First-principles data

When Fe$_3$Li$_5$O$_8$ in No. 22 is calculated with r2SCAN+U, the formation energy is -1.87 eV/atom.